- FeCaO$_{2}$ (P4/mmm), with the lattice vectors of CaCuO$_{2}$: PBEsol compression modulus 118 GPa
- Ge$_{2}$Si (C2/m): PBEsol compression modulus 77 GPa
- Ga$_{2}$Zn$_{4}$O$_{7}$ (P6$_{3}$/mmc): PBEsol compression modulus 165 GPa
- ordered Zr$_{0.5}$Hf$_{0.5}$N (P4/mmm): MACE-MPA-0 (machine-learned potential) compression modulus 267 GPa